B on Si's site next to interstitial H in 4H-SiC (P63mc) (4H polytype, charge -1, spin 1/2, on the hexagonal site of Si, about C3v symmetry, nucleus: C with 4 Si at 1.88 to 1.91 Å, 4.33 Å from the atom with the most spin, mean of 3 alike) was studied in DD-PBE0 on HSE06 geometries, where its ¹³C Fermi contact term a equals 28.4 MHz, its ¹³C anisotropic hyperfine parameter b (A∥ = a + 2b) equals 1.37 MHz and its N↑ − N↓ in the atom's Voronoi cell equals 0.017 electrons.